Relaxed structures from a DFT study of interstitial H in amorphous SnO2

They can include metastable forms and reference structures, such as a clean host or a free molecule. Learned potentials proposed many of the starting structures, and made any amorphous part.

A periodic cell (1 H, 104 O and 52 Sn atoms, charge +1), relaxed in r2SCAN:
157
Lattice="12.7129 0 0 0 12.7129 0 0 0 12.7129" pbc="T T T"
O 11.136 11.947 0.043
O 3.113 4.997 0.067
O 11.168 7.035 0.228
O 3.452 8.231 0.406
O 11.088 2.261 0.49
O 8.672 8.438 0.486
Sn 9.916 0.698 0.594
Sn 0.974 5.22 0.563
O 0.489 8.737 0.747
O 8.395 11.638 0.748
Sn 12.36 10.611 0.802
O 3.713 11.121 0.897
Sn 3.59 3.174 0.953
O 5.915 9.699 1.034
O 8.1 1.54 1.124
O 1.518 3.364 1.085
Sn 7.742 3.496 1.312
O 0.567 0.609 1.474
O 5.634 3.2 1.502
O 6.47 6.59 1.479
Sn 2.29 12.438 1.458
Sn 12.58 2.448 1.744
Sn 10.14 8.058 1.795
O 9.348 6.118 1.896
Sn 2.045 8.357 1.885
O 12.172 4.564 1.999
O 1.759 6.347 2.148
O 10.978 9.934 2.201
O 3.254 1.517 2.259
O 1.097 10.81 2.274
O 9.54 3.437 2.517
Sn 7.834 12.449 2.496
O 9.952 0.141 2.625
Sn 4.828 10.652 2.551
O 5.899 12.322 2.597
O 3.697 4.533 2.726
O 7.231 4.476 3.045
O 3.55 9.062 3.032
Sn 7.67 6.551 3.064
O 8.552 8.399 3.145
H 0.724 11.126 3.143
Sn 10.643 5.174 3.189
O 11.352 7.102 3.241
O 3.245 11.858 3.32
Sn 5.385 3.878 3.509
O 12.556 2.352 3.671
O 1.143 8.498 3.699
O 8.553 10.963 3.794
Sn 10.611 11.141 3.889
O 7.812 1.098 3.958
Sn 2.282 5.399 3.966
Sn 3.688 0.845 4.191
Sn 9.377 2.404 4.182
O 12.408 11.939 4.169
O 5.687 10.088 4.282
O 5.222 2.119 4.402
O 6.486 7.51 4.425
O 9.035 5.947 4.481
Sn 7.548 9.386 4.625
O 10.659 3.921 4.848
O 0.589 5.824 4.86
Sn 12.431 7.641 4.878
Sn 2.696 8.804 4.937
O 2.818 3.817 5.044
O 3.446 6.877 4.954
O 11.316 9.35 5.003
Sn 12.672 0.994 5.06
O 10.553 1.192 5.198
O 5.673 4.768 5.292
O 2.046 1.199 5.363
O 7.934 2.914 5.517
Sn 6.669 1.197 5.662
O 5.027 12.67 5.661
O 3.138 10.466 5.786
Sn 5.339 6.705 5.9
O 8.828 8.6 5.985
O 10.129 11.361 5.983
O 1.143 8.475 6.246
Sn 5.037 10.677 6.212
O 12.657 2.717 6.394
Sn 9.068 6.64 6.366
O 11.171 6.802 6.385
O 7.043 10.615 6.353
Sn 1.928 3.004 6.589
O 5.189 8.57 6.681
O 8.084 0.285 6.773
Sn 10.993 3.798 6.843
Sn 7.184 4.212 6.808
O 7.143 6.234 6.761
Sn 10.432 9.573 6.81
O 12.213 0.172 7.009
Sn 10.124 0.405 6.993
O 9.237 4.774 7.124
O 6.049 2.4 7.183
O 4.497 5.874 7.592
O 1.778 4.581 7.708
O 9.953 2.301 7.754
O 11.829 8.957 8.099
Sn 7.847 11.34 8.098
O 2.027 1.809 8.206
Sn 2.571 6.241 8.198
O 3.054 8.234 8.2
Sn 1.19 9.137 8.223
O 9.47 7.363 8.341
O 4.586 10.68 8.257
O 11.787 4.786 8.425
Sn 11.518 6.864 8.431
O 9.327 10.036 8.387
O 1.531 11.121 8.507
O 0.797 7.08 8.605
Sn 0.482 0.487 8.72
O 6.861 4.25 8.78
Sn 5.007 8.686 8.77
O 9.624 12.581 8.886
O 6.842 9.708 9.001
O 6.625 12.627 8.97
O 6.349 7.191 9.134
Sn 6.106 2.18 9.188
Sn 5.408 5.394 9.526
O 4.472 0.984 9.65
O 11.844 1.855 9.56
Sn 8.157 8.319 9.704
Sn 9.646 1.9 9.813
O 4.596 3.462 9.762
Sn 5.043 11.82 9.867
O 12.207 11.754 9.922
O 3.451 5.925 9.956
O 7.742 2.167 10.228
Sn 12.324 3.712 10.176
Sn 2.915 2.197 10.268
O 1.073 9.155 10.343
O 1.675 0.502 10.352
O 11.405 6.812 10.41
O 1.511 3.578 10.544
O 10.264 3.798 10.51
Sn 1.457 11.167 10.597
O 4.273 8.443 10.723
O 3.467 11.021 10.836
Sn 10.5 11.375 10.837
O 8.703 6.668 10.946
O 8.866 10.214 10.881
O 9.671 0.544 11.299
O 6.887 8.485 11.426
O 5.579 5.902 11.543
O 5.976 11.049 11.48
Sn 12.56 8.008 11.603
Sn 10.232 5.541 11.747
Sn 3.582 6.678 11.792
O 11.501 9.716 11.784
O 1.391 6.71 11.943
O 12.149 4.693 11.967
O 3.503 1.916 12.164
Sn 4.478 9.832 12.209
Sn 7.279 6.747 12.428
Sn 7.615 10.063 12.523
O 1.275 11.339 12.544
O 8.338 4.759 12.593

A periodic cell (104 O and 52 Sn atoms), relaxed in r2SCAN:
156
Lattice="12.7129 0 0 0 12.7129 0 0 0 12.7129" pbc="T T T"
O 3.104 5.021 0.076
O 11.136 11.916 0.066
O 11.11 7.018 0.197
O 3.368 8.31 0.38
O 11.13 2.244 0.492
O 8.663 8.446 0.486
Sn 9.939 0.696 0.601
Sn 0.977 5.255 0.579
O 0.355 8.627 0.726
O 8.396 11.643 0.749
Sn 12.391 10.579 0.814
Sn 3.58 3.168 0.949
O 3.771 11.182 0.892
O 1.51 3.357 1.036
O 5.916 9.691 1.024
O 8.115 1.549 1.112
Sn 7.73 3.497 1.315
O 5.628 3.197 1.512
O 6.47 6.6 1.485
O 0.537 0.531 1.566
Sn 2.224 12.289 1.565
Sn 12.617 2.418 1.75
Sn 10.144 8.06 1.782
O 9.343 6.121 1.904
Sn 1.97 8.563 1.882
O 12.192 4.568 2.004
O 1.761 6.43 2.119
O 1.241 10.56 2.14
O 10.971 9.934 2.198
O 3.222 1.498 2.255
O 9.54 3.451 2.508
Sn 7.858 12.451 2.505
O 9.954 0.165 2.626
Sn 4.85 10.645 2.554
O 5.926 12.314 2.61
O 3.688 4.552 2.701
O 7.221 4.483 3.047
O 3.581 9.062 3.046
Sn 7.671 6.558 3.069
O 8.555 8.407 3.141
Sn 10.658 5.183 3.181
O 11.346 7.115 3.241
O 3.273 11.835 3.366
Sn 5.365 3.9 3.508
O 12.57 2.393 3.677
O 1.161 8.44 3.733
O 8.589 10.973 3.801
Sn 2.27 5.469 3.92
Sn 10.659 11.14 3.887
O 7.807 1.12 3.951
Sn 3.683 0.861 4.174
Sn 9.368 2.426 4.176
O 12.402 11.98 4.181
O 5.714 10.103 4.291
O 5.213 2.14 4.404
O 6.494 7.523 4.431
O 9.032 5.957 4.486
Sn 7.57 9.402 4.626
O 10.653 3.94 4.842
O 0.572 5.821 4.852
Sn 12.43 7.643 4.887
Sn 2.7 8.832 4.932
Sn 12.668 1.011 5.049
O 2.805 3.876 5.009
O 3.446 6.899 4.97
O 11.32 9.354 5.015
O 10.545 1.239 5.211
O 5.67 4.786 5.291
O 2.051 1.234 5.351
O 7.927 2.934 5.513
Sn 6.666 1.215 5.657
O 5.033 12.685 5.66
O 3.151 10.468 5.827
Sn 5.335 6.724 5.901
O 8.836 8.612 5.991
O 10.131 11.374 5.996
Sn 5.054 10.691 6.214
O 1.149 8.485 6.256
O 12.656 2.737 6.389
Sn 9.066 6.65 6.367
O 11.17 6.796 6.383
O 7.06 10.632 6.362
Sn 1.927 3.044 6.551
O 5.21 8.586 6.692
O 8.079 0.307 6.771
Sn 10.99 3.805 6.837
Sn 7.179 4.228 6.809
O 7.141 6.248 6.763
Sn 10.434 9.592 6.818
O 12.206 0.201 7.012
Sn 10.12 0.423 6.988
O 9.234 4.783 7.124
O 6.052 2.42 7.182
O 4.505 5.888 7.596
O 1.78 4.608 7.687
O 9.95 2.316 7.761
O 11.829 8.96 8.098
Sn 7.856 11.358 8.109
O 2.028 1.848 8.178
Sn 2.578 6.257 8.2
O 3.062 8.248 8.205
Sn 1.195 9.148 8.215
O 9.47 7.371 8.337
O 4.6 10.701 8.26
O 11.783 4.791 8.421
Sn 11.521 6.867 8.42
O 9.332 10.044 8.399
O 1.53 11.135 8.488
O 0.799 7.087 8.606
Sn 0.482 0.53 8.709
O 6.868 4.271 8.786
Sn 5.012 8.706 8.777
O 9.613 12.598 8.881
O 6.85 9.722 9.001
O 6.635 12.645 8.98
O 6.353 7.207 9.135
Sn 6.112 2.202 9.186
Sn 5.41 5.418 9.535
O 4.473 1.007 9.619
O 11.844 1.881 9.566
O 4.597 3.489 9.725
Sn 8.161 8.33 9.704
Sn 9.65 1.903 9.816
Sn 5.043 11.846 9.868
O 12.203 11.787 9.903
O 3.455 5.95 9.96
Sn 2.921 2.233 10.238
O 7.744 2.176 10.234
Sn 12.321 3.738 10.184
O 1.687 0.533 10.324
O 1.072 9.167 10.325
O 11.389 6.799 10.391
O 1.514 3.607 10.513
O 10.255 3.805 10.512
Sn 1.452 11.189 10.566
O 4.28 8.462 10.727
O 3.464 11.041 10.82
O 8.684 6.667 10.937
O 8.86 10.235 10.881
Sn 10.52 11.368 10.853
O 9.699 0.548 11.304
O 6.89 8.499 11.418
O 5.974 11.064 11.477
O 5.565 5.926 11.552
Sn 12.542 8 11.567
Sn 10.21 5.534 11.746
O 11.495 9.717 11.743
Sn 3.546 6.713 11.803
O 1.376 6.693 11.88
O 12.143 4.701 11.975
O 3.575 1.993 12.106
Sn 4.462 9.861 12.209
Sn 7.27 6.764 12.429
Sn 7.61 10.075 12.52
O 1.248 11.365 12.492
O 8.32 4.764 12.596

A periodic cell (104 O and 52 Sn atoms), relaxed in HSE06:
156
Lattice="12.7129 0 0 0 12.7129 0 0 0 12.7129" pbc="T T T"
O 3.109 5.034 0.1
O 11.122 11.897 0.086
O 11.091 7.024 0.19
O 3.361 8.312 0.37
O 11.137 2.225 0.54
O 8.659 8.456 0.5
Sn 9.942 0.691 0.608
Sn 0.976 5.262 0.597
O 0.366 8.62 0.721
O 8.368 11.649 0.74
Sn 12.394 10.56 0.799
O 3.772 11.183 0.884
Sn 3.582 3.177 0.963
O 5.906 9.7 0.995
O 8.137 1.562 1.127
O 1.514 3.378 1.056
Sn 7.733 3.498 1.331
O 0.585 0.554 1.545
O 5.63 3.209 1.522
O 6.496 6.614 1.487
Sn 2.229 12.271 1.562
Sn 12.637 2.418 1.76
Sn 10.136 8.056 1.787
O 9.349 6.126 1.923
Sn 1.972 8.558 1.879
O 12.186 4.574 2.008
O 1.768 6.429 2.131
O 1.239 10.556 2.117
O 10.985 9.915 2.196
O 3.238 1.516 2.26
O 9.521 3.462 2.542
Sn 4.861 10.644 2.541
Sn 7.879 12.438 2.516
O 9.951 0.121 2.611
O 5.958 12.284 2.606
O 3.696 4.55 2.729
O 7.204 4.496 3.044
O 3.57 9.081 3.035
Sn 7.676 6.559 3.077
O 8.554 8.399 3.146
Sn 10.657 5.184 3.187
O 11.336 7.112 3.257
O 3.293 11.855 3.343
Sn 5.367 3.895 3.519
O 12.551 2.376 3.673
O 1.164 8.447 3.727
O 8.605 10.953 3.803
Sn 2.286 5.484 3.933
Sn 10.669 11.133 3.876
O 7.823 1.114 3.961
Sn 3.672 0.873 4.17
Sn 9.355 2.45 4.205
O 12.384 12.006 4.181
O 5.725 10.088 4.277
O 5.209 2.137 4.408
O 6.507 7.515 4.446
O 9.028 5.96 4.491
Sn 7.576 9.394 4.623
O 10.647 3.957 4.857
O 0.595 5.855 4.851
Sn 12.434 7.653 4.886
Sn 2.699 8.831 4.919
O 2.779 3.892 5.026
O 3.463 6.915 4.956
O 11.328 9.357 5.013
Sn 12.655 1.022 5.059
O 10.535 1.263 5.222
O 2.042 1.253 5.336
O 5.664 4.787 5.3
O 7.905 2.94 5.514
O 5.044 12.675 5.641
Sn 6.665 1.205 5.654
O 3.175 10.455 5.8
Sn 5.338 6.724 5.909
O 8.85 8.61 5.983
O 10.164 11.388 5.978
O 1.158 8.499 6.246
Sn 5.063 10.68 6.199
O 12.647 2.76 6.38
Sn 9.064 6.652 6.365
O 11.16 6.807 6.39
O 7.056 10.611 6.357
Sn 1.907 3.055 6.557
O 5.197 8.577 6.699
O 8.075 0.283 6.754
Sn 10.979 3.807 6.849
Sn 7.172 4.231 6.811
O 7.143 6.243 6.758
Sn 10.435 9.607 6.803
O 12.199 0.236 7.024
Sn 10.109 0.423 6.985
O 9.225 4.786 7.115
O 6.072 2.404 7.186
O 4.495 5.904 7.606
O 1.799 4.617 7.687
O 9.955 2.319 7.76
O 11.823 8.95 8.069
Sn 7.847 11.344 8.099
O 2.012 1.85 8.168
Sn 2.577 6.258 8.22
O 3.054 8.24 8.228
Sn 1.186 9.133 8.211
O 9.455 7.38 8.347
O 4.624 10.687 8.254
O 11.767 4.796 8.427
Sn 11.512 6.877 8.418
O 9.35 10.09 8.367
O 1.502 11.106 8.492
O 0.79 7.085 8.579
Sn 0.466 0.547 8.722
O 6.837 4.272 8.773
Sn 5.01 8.699 8.775
O 9.609 12.633 8.874
O 6.872 9.684 8.978
O 6.625 12.616 8.966
O 6.335 7.193 9.141
Sn 6.103 2.204 9.181
Sn 5.394 5.413 9.54
O 4.486 1.006 9.644
O 11.84 1.895 9.567
O 4.589 3.48 9.715
Sn 8.135 8.287 9.704
Sn 9.651 1.89 9.809
Sn 5.034 11.839 9.857
O 12.196 11.804 9.92
O 3.452 5.95 9.975
Sn 2.918 2.227 10.242
O 7.746 2.169 10.192
Sn 12.309 3.745 10.187
O 1.701 0.517 10.299
O 1.047 9.157 10.319
O 11.394 6.804 10.387
O 1.494 3.576 10.492
O 10.258 3.796 10.529
Sn 1.442 11.177 10.554
O 4.298 8.457 10.732
O 3.457 11.03 10.805
O 8.877 10.237 10.882
Sn 10.525 11.368 10.876
O 8.687 6.652 10.952
O 9.726 0.556 11.31
O 6.919 8.486 11.415
O 5.966 11.036 11.443
O 5.567 5.934 11.549
Sn 12.54 7.993 11.571
Sn 10.215 5.533 11.746
O 11.509 9.715 11.746
Sn 3.549 6.71 11.815
O 1.371 6.688 11.9
O 12.145 4.713 11.972
O 3.568 2.034 12.105
Sn 4.455 9.864 12.198
Sn 7.275 6.759 12.433
Sn 7.615 10.074 12.506
O 1.237 11.36 12.476
O 8.333 4.766 12.627

A periodic cell (1 H, 104 O and 52 Sn atoms, charge +1), relaxed in r2SCAN:
157
Lattice="12.7129 0 0 0 12.7129 0 0 0 12.7129" pbc="T T T"
O 3.117 4.986 0.061
O 11.142 11.963 0.081
O 11.191 7.039 0.238
O 11.111 2.261 0.42
O 3.477 8.216 0.413
O 8.699 8.45 0.487
Sn 9.916 0.721 0.609
Sn 0.993 5.23 0.579
O 0.52 8.757 0.745
Sn 12.366 10.615 0.822
O 8.422 11.634 0.771
O 3.7 11.084 0.907
Sn 3.609 3.175 0.961
O 5.933 9.699 1.044
O 8.095 1.553 1.103
O 1.537 3.387 1.171
Sn 7.75 3.509 1.312
O 5.649 3.201 1.497
O 6.472 6.632 1.462
Sn 2.312 12.446 1.463
O 0.622 0.661 1.617
Sn 12.55 2.479 1.723
Sn 10.151 8.062 1.806
O 9.35 6.134 1.894
Sn 2.068 8.369 1.891
O 12.18 4.564 2.042
O 1.776 6.361 2.151
O 10.991 9.936 2.229
O 3.31 1.513 2.251
O 1.107 10.82 2.281
O 9.53 3.459 2.487
Sn 7.833 12.44 2.501
Sn 4.837 10.642 2.555
O 5.897 12.319 2.586
O 9.936 0.223 2.659
O 3.731 4.56 2.721
O 7.224 4.52 3.021
O 3.57 9.053 3.049
Sn 7.664 6.573 3.052
O 8.554 8.418 3.147
Sn 10.613 5.172 3.209
O 11.36 7.095 3.247
H 0.737 11.124 3.154
O 3.26 11.856 3.319
Sn 5.407 3.877 3.507
O 11.966 2.124 3.551
O 1.159 8.502 3.708
O 8.579 10.973 3.825
O 7.843 1.095 3.936
Sn 2.318 5.417 3.962
Sn 10.624 11.083 3.961
Sn 9.574 2.252 4.051
Sn 3.727 0.84 4.179
O 12.412 11.892 4.212
O 5.707 10.104 4.287
O 5.253 2.12 4.397
O 6.489 7.516 4.428
O 9.034 5.965 4.475
Sn 7.555 9.385 4.644
O 10.633 3.919 4.856
O 0.624 5.823 4.862
Sn 12.449 7.627 4.879
Sn 12.629 0.977 5.046
O 2.804 3.79 5
O 3.466 6.876 4.968
Sn 2.709 8.801 4.957
O 11.31 9.318 5.031
O 10.537 1.111 5.312
O 1.994 1.224 5.251
O 5.68 4.753 5.294
O 8.034 2.876 5.483
Sn 6.743 1.203 5.643
O 5.064 12.678 5.653
O 3.15 10.475 5.785
Sn 5.364 6.695 5.91
O 8.824 8.574 5.996
O 10.14 11.301 6.063
Sn 5.047 10.689 6.217
O 12.658 2.721 6.296
O 1.15 8.475 6.258
Sn 9.082 6.615 6.369
O 11.188 6.807 6.387
O 7.05 10.59 6.376
Sn 1.924 2.997 6.562
O 5.19 8.568 6.682
O 8.099 0.249 6.808
Sn 10.97 3.748 6.836
Sn 7.231 4.166 6.761
O 7.162 6.2 6.755
Sn 10.424 9.503 6.857
O 12.227 0.174 7.04
Sn 10.133 0.349 7.077
O 9.256 4.761 7.149
O 6.084 2.377 7.165
O 4.51 5.873 7.593
O 1.795 4.579 7.671
O 9.96 2.267 7.808
O 11.837 8.935 8.141
Sn 7.84 11.322 8.127
O 2.029 1.803 8.172
Sn 2.585 6.23 8.199
O 3.059 8.228 8.207
Sn 1.196 9.128 8.24
O 9.499 7.341 8.335
O 4.583 10.689 8.259
O 11.807 4.745 8.407
Sn 11.537 6.822 8.435
O 9.28 9.957 8.421
O 1.537 11.111 8.526
O 0.812 7.063 8.617
Sn 0.5 0.482 8.735
O 6.87 4.234 8.743
Sn 5.01 8.688 8.77
O 9.623 12.514 8.947
O 6.817 9.726 9.042
O 6.638 12.629 8.999
O 6.37 7.198 9.122
Sn 6.127 2.175 9.172
Sn 5.437 5.39 9.506
O 4.482 0.984 9.645
O 11.859 1.85 9.594
Sn 8.174 8.337 9.695
O 4.617 3.458 9.755
Sn 9.656 1.92 9.855
Sn 5.05 11.818 9.878
O 3.472 5.914 9.952
O 12.224 11.762 9.953
O 7.748 2.178 10.242
Sn 12.338 3.711 10.189
O 1.708 0.506 10.345
Sn 2.94 2.205 10.264
O 11.436 6.786 10.418
O 1.086 9.155 10.363
O 1.532 3.584 10.525
O 10.28 3.819 10.519
Sn 1.469 11.17 10.615
O 4.283 8.436 10.725
O 8.729 6.688 10.943
O 8.876 10.234 10.902
O 3.476 11.013 10.851
Sn 10.51 11.39 10.863
O 9.673 0.551 11.32
O 6.901 8.493 11.429
O 5.598 5.896 11.528
O 5.982 11.06 11.502
Sn 12.573 8.011 11.612
Sn 10.248 5.551 11.76
Sn 3.599 6.669 11.788
O 11.513 9.725 11.805
O 12.171 4.68 11.995
O 1.406 6.713 11.95
O 3.486 1.921 12.17
Sn 4.5 9.818 12.215
Sn 7.294 6.75 12.415
Sn 7.63 10.066 12.534
O 8.35 4.775 12.589
O 1.257 11.409 12.558

A periodic cell (1 H, 104 O and 52 Sn atoms, charge +1), relaxed in HSE06:
157
Lattice="12.7129 0 0 0 12.7129 0 0 0 12.7129" pbc="T T T"
O 3.13 5.002 0.092
O 11.125 11.92 0.074
O 11.162 7.034 0.228
O 3.463 8.218 0.401
O 11.087 2.245 0.547
O 8.678 8.441 0.506
Sn 9.924 0.689 0.608
Sn 0.984 5.215 0.578
O 8.37 11.637 0.744
O 0.52 8.736 0.762
Sn 12.374 10.594 0.806
O 3.72 11.124 0.898
Sn 3.6 3.173 0.971
O 5.91 9.704 1.009
O 8.125 1.545 1.147
O 1.534 3.381 1.11
Sn 7.751 3.49 1.334
O 0.625 0.653 1.402
O 5.641 3.202 1.522
O 6.503 6.598 1.486
Sn 2.297 12.422 1.474
Sn 12.602 2.448 1.751
Sn 10.141 8.048 1.807
O 9.361 6.118 1.919
Sn 2.067 8.31 1.881
O 12.172 4.561 2.004
O 1.781 6.322 2.165
O 10.992 9.91 2.206
O 3.272 1.509 2.266
O 1.058 10.872 2.292
Sn 4.844 10.644 2.544
Sn 7.86 12.431 2.512
O 9.953 0.093 2.619
O 9.526 3.444 2.557
O 5.936 12.288 2.605
O 3.709 4.517 2.762
O 7.219 4.484 3.045
O 3.539 9.074 3.017
Sn 7.682 6.544 3.077
H 0.666 11.214 3.143
Sn 10.648 5.169 3.198
O 8.559 8.384 3.156
O 11.35 7.091 3.262
O 3.274 11.862 3.313
Sn 5.394 3.865 3.528
O 12.544 2.319 3.663
O 1.155 8.483 3.687
O 8.572 10.937 3.8
Sn 10.622 11.126 3.885
O 7.836 1.086 3.976
Sn 2.31 5.403 3.994
Sn 3.689 0.842 4.197
Sn 9.374 2.42 4.215
O 12.395 11.964 4.173
O 5.701 10.062 4.272
O 5.226 2.108 4.412
O 6.508 7.495 4.445
O 9.039 5.944 4.491
Sn 7.56 9.371 4.628
O 10.665 3.931 4.865
O 0.622 5.85 4.865
O 3.471 6.891 4.944
Sn 12.443 7.643 4.882
Sn 2.695 8.802 4.92
O 11.333 9.347 5.005
Sn 12.668 1.004 5.078
O 2.808 3.827 5.076
O 10.554 1.215 5.219
O 5.677 4.763 5.307
O 2.047 1.212 5.352
O 7.922 2.914 5.521
Sn 6.678 1.181 5.666
O 5.047 12.652 5.65
O 3.169 10.442 5.773
Sn 5.35 6.7 5.914
O 8.852 8.595 5.983
O 10.173 11.371 5.967
O 1.158 8.488 6.237
Sn 5.053 10.656 6.203
O 12.66 2.737 6.387
Sn 9.077 6.638 6.368
O 11.171 6.806 6.398
O 7.046 10.589 6.351
Sn 1.919 3.008 6.605
O 5.191 8.555 6.697
O 8.091 0.255 6.764
Sn 7.188 4.21 6.813
O 7.155 6.224 6.761
Sn 10.444 9.585 6.798
Sn 10.992 3.795 6.857
O 12.216 0.201 7.026
Sn 10.124 0.4 6.997
O 9.239 4.774 7.119
O 6.08 2.378 7.192
O 4.497 5.883 7.605
O 1.806 4.583 7.718
O 9.968 2.301 7.758
O 11.833 8.944 8.075
Sn 7.845 11.317 8.092
O 2.022 1.802 8.202
Sn 2.58 6.237 8.224
O 3.056 8.222 8.229
Sn 1.191 9.12 8.223
O 4.623 10.66 8.258
O 11.782 4.786 8.434
Sn 11.519 6.87 8.436
O 9.466 7.368 8.357
O 9.362 10.088 8.358
O 1.509 11.091 8.52
O 0.799 7.074 8.579
Sn 0.478 0.491 8.74
O 6.844 4.246 8.771
Sn 5.016 8.673 8.776
O 9.639 12.616 8.889
O 6.881 9.658 8.978
O 6.629 12.59 8.966
O 6.341 7.169 9.146
Sn 6.109 2.176 9.187
Sn 5.404 5.381 9.532
O 11.854 1.862 9.564
O 4.495 0.978 9.671
O 4.6 3.448 9.749
Sn 8.142 8.265 9.712
Sn 9.66 1.881 9.811
Sn 5.043 11.809 9.862
O 3.461 5.921 9.975
O 12.211 11.766 9.954
O 7.755 2.154 10.191
Sn 12.325 3.711 10.179
O 1.701 0.481 10.334
Sn 2.924 2.186 10.274
O 1.058 9.141 10.343
O 11.425 6.81 10.412
O 1.505 3.544 10.527
O 10.281 3.784 10.529
Sn 1.455 11.15 10.599
O 4.304 8.435 10.735
O 3.468 11.005 10.826
O 8.893 10.21 10.887
Sn 10.514 11.37 10.87
O 8.72 6.643 10.967
O 9.708 0.547 11.313
O 6.929 8.461 11.427
O 5.977 11.012 11.449
O 5.595 5.899 11.543
Sn 12.569 8 11.621
Sn 10.253 5.533 11.751
Sn 3.609 6.665 11.808
O 11.526 9.707 11.801
O 12.165 4.696 11.967
O 1.397 6.707 11.978
O 3.523 1.958 12.159
Sn 4.476 9.833 12.206
Sn 7.3 6.733 12.44
Sn 7.628 10.054 12.514
O 1.28 11.318 12.543
O 8.359 4.754 12.631

A periodic cell (1 H, 104 O and 52 Sn atoms, charge +1), relaxed in r2SCAN:
157
Lattice="12.7129 0 0 0 12.7129 0 0 0 12.7129" pbc="T T T"
H 0.326 0.582 0.043
O 3.143 5.012 0.084
O 11.303 12.006 0.079
O 11.207 7.045 0.235
O 11.034 2.212 0.548
O 3.532 8.189 0.455
O 8.689 8.412 0.513
Sn 1.049 5.246 0.556
Sn 9.921 0.599 0.67
O 0.619 8.743 0.713
O 0.823 1.004 0.762
O 8.454 11.581 0.812
Sn 12.416 10.546 0.854
O 3.799 11.242 0.862
Sn 3.604 3.185 1.007
O 5.926 9.69 1.042
O 8.133 1.461 1.235
Sn 7.77 3.435 1.344
O 1.548 3.465 1.272
Sn 2.303 12.468 1.391
O 5.67 3.148 1.527
O 6.463 6.579 1.474
Sn 12.524 2.58 1.742
Sn 10.155 8.038 1.833
O 9.357 6.097 1.901
Sn 2.106 8.25 1.935
O 12.137 4.553 2.119
O 1.748 6.308 2.216
O 10.988 9.918 2.195
O 3.2 1.46 2.281
O 0.996 11.194 2.31
Sn 4.818 10.642 2.529
O 9.542 3.389 2.579
O 5.899 12.296 2.642
Sn 7.842 12.371 2.567
O 10.045 0.039 2.717
O 3.717 4.446 2.747
O 7.254 4.474 3.043
O 3.267 9.396 3.022
Sn 7.668 6.544 3.056
O 8.563 8.374 3.172
Sn 10.592 5.177 3.263
O 11.359 7.067 3.275
O 0.071 1.736 3.438
O 3.16 11.881 3.409
Sn 5.425 3.861 3.528
O 0.85 8.758 3.478
O 8.56 10.912 3.839
Sn 10.665 11.075 3.936
O 7.855 1.014 4.024
Sn 2.361 5.394 4.054
Sn 9.395 2.338 4.237
O 5.61 10.004 4.24
Sn 3.663 0.889 4.257
Sn 1.679 10.428 4.282
O 5.258 2.085 4.386
O 6.506 7.487 4.419
O 9.02 5.911 4.504
Sn 7.497 9.363 4.64
O 12.621 11.684 4.592
O 10.743 3.837 4.846
O 3.567 6.728 4.823
Sn 12.489 7.721 4.867
O 11.088 9.275 4.911
O 2.76 3.692 5.03
O 0.681 5.937 4.951
Sn 0.015 0.933 5.196
O 10.627 1.145 5.236
O 5.701 4.707 5.319
O 2.075 1.14 5.505
O 7.957 2.856 5.554
O 4.997 12.637 5.642
Sn 6.66 1.129 5.693
Sn 5.272 6.706 5.836
O 2.899 10.677 5.814
O 0.86 9.057 6.024
O 10.193 11.368 6.001
O 8.72 8.615 6.071
Sn 4.833 10.572 6.115
O 12.696 2.741 6.348
O 6.892 10.647 6.278
Sn 9.03 6.654 6.382
O 11.124 6.904 6.384
Sn 1.957 2.994 6.669
O 7.11 6.225 6.748
O 5.209 8.565 6.682
O 8.113 0.243 6.807
Sn 7.172 4.201 6.788
Sn 10.406 9.546 6.807
Sn 11.001 3.785 6.867
O 12.23 0.213 7.119
Sn 10.145 0.376 7.064
O 9.248 4.778 7.107
O 6.052 2.351 7.198
O 4.498 5.887 7.582
O 9.99 2.296 7.785
O 1.849 4.546 7.816
Sn 1.169 9.226 8.024
Sn 7.731 11.266 8.003
Sn 2.582 6.285 8.146
O 0.781 7.143 8.228
O 3.022 8.28 8.172
O 11.768 9.011 8.168
O 4.577 10.672 8.224
O 2.03 1.818 8.296
O 11.814 4.801 8.418
Sn 11.511 6.901 8.418
O 9.45 7.379 8.382
O 9.301 10.128 8.352
O 1.537 11.173 8.513
Sn 4.987 8.674 8.738
Sn 0.506 0.488 8.821
O 6.855 4.23 8.764
O 6.824 9.679 9.008
O 6.653 12.6 8.985
O 9.742 12.633 8.983
O 6.339 7.178 9.146
Sn 6.134 2.167 9.207
Sn 5.393 5.379 9.495
O 11.882 1.876 9.649
O 4.511 0.972 9.719
Sn 8.127 8.285 9.726
O 4.604 3.448 9.769
Sn 9.691 1.876 9.871
O 3.441 5.951 9.93
Sn 5.058 11.791 9.852
O 12.246 11.752 9.992
O 7.778 2.169 10.244
Sn 12.358 3.756 10.197
Sn 2.94 2.191 10.317
O 1.055 9.109 10.25
O 1.716 0.477 10.435
O 11.524 6.738 10.402
O 10.306 3.816 10.543
Sn 1.484 11.091 10.581
O 1.524 3.566 10.653
O 4.284 8.436 10.728
O 3.491 10.984 10.83
Sn 10.513 11.378 10.846
O 8.9 10.178 10.902
O 8.741 6.639 10.979
O 9.662 0.508 11.384
O 6.903 8.446 11.448
O 5.593 5.868 11.523
O 6.005 11.016 11.474
Sn 12.594 8.025 11.593
Sn 10.267 5.532 11.795
Sn 3.625 6.681 11.774
O 11.519 9.718 11.824
O 1.429 6.717 11.926
O 12.176 4.645 12.069
O 3.534 1.941 12.216
Sn 4.498 9.825 12.217
Sn 7.291 6.689 12.432
Sn 7.644 10.029 12.534
O 1.302 11.318 12.53
O 8.358 4.705 12.624
